First-principles data

Q: What does r²SCAN+D3(BJ) give for BaCaCdTe3 in Cmcm?
A: The ε∞ (isotropic average) is 6.417 and the isotropically averaged refractive index n(λ → ∞) is 2.533.

Task: estimate the r2SCAN result for FrK2I2Cl in Cm.
Answer: ε∞ (isotropic average) 2.645 and isotropically averaged refractive index n(λ → ∞) 1.626

Q: What does PBEsol give for PbHg2ZnTe3S in Pmm2 (remark: doubtful)?
A: The ε∞ (isotropic average) is 10.95 and the isotropically averaged refractive index n(λ → ∞) is 3.309.

Q: What does PBEsol give for K2PdSe2 in Immm (remark: doubtful)?
A: The ε∞ (isotropic average) is 6.680 and the isotropically averaged refractive index n(λ → ∞) is 2.584.

Task: estimate the PBEsol result for Sr2P2O2S3 in C2/m (remark: doubtful).
Answer: ε∞ (isotropic average) 11.14 and isotropically averaged refractive index n(λ → ∞) 3.338

Task: estimate the PBEsol result for Mg2Cd3Se5 in I-4m2 (remark: doubtful).
Answer: ε∞ (isotropic average) 6.300 and isotropically averaged refractive index n(λ → ∞) 2.510

Task: estimate the PBEsol result for Y4GaN5 in Immm (remark: doubtful).
Answer: ε∞ (isotropic average) 10.84 and isotropically averaged refractive index n(λ → ∞) 3.293

Task: estimate the EV93 result for ordered Rb0.5Li0.5TlBr0.5Cl1.5 in Pm.
Answer: ε∞ (isotropic average) 3.009 and isotropically averaged refractive index n(λ → ∞) 1.735